r2SCAN run on Cs4BaI6 in P4/mmm finished: high-frequency dielectric constant = 3.35